Calculated properties

formula, space group, method, calculated density [g cm⁻³], energy above the lowest-energy combination of other phases [meV per atom], cohesion energy [eV atom⁻¹]
CaIn2Se4, Fddd, r2SCAN+rVV10, 5.04, 16, 3.74